Compound & Case & Method & Remark & log10 of the rate constant from the adsorbed state in s⁻¹ at 250 °C \\
\hline
amorphous HfO2 film surface with an areal OH density of 6.7/nm² & reaction Hf(NMe2)4 → HfC8H24N4(H)* (in which the surface's O-H bond parts, with what it took from the surface in brackets; Hf(NMe2)4 = tetrakis(dimethylamido)hafnium) at a full inhibitor layer of octylphosphonic acid (bound by OctPO3H2 + OH* → PC8H17O3* + H* + H2O; 5.0 per nm²), lateral cell area 1.19 nm², under 10 Pa of gas & transition-state theory on HSE06-D3(BJ)//r2SCAN+rVV10 & not checked against measurements; from a constrained structure, not a true saddle; one patch of a glass that a learned potential made; the reference layer relaxed to a lower form; with estimated vibrations & -89.4 \\
amorphous SiO2 film surface with an areal OH density of 4.1/nm² & reaction O-[C3H9Si]* + Al(iBu)3 → O-Al(iBu)2* + [C3H9Si]iBu (Al(iBu)3 = triisobutylaluminium) at a full inhibitor layer of (dimethylamino)trimethylsilane (bound by SiMe3(NMe2) + H* → SiC3H9* + C2H7N; 2.8 per nm²), less one molecule per cell,, lateral cell area 1.45 nm², under 10 Pa of gas & transition-state theory on ωB97M-V//r2SCAN+rVV10 & not checked against measurements; one patch of a glass that a learned potential made; the slab has a lower form; with estimated vibrations & -11.3 \\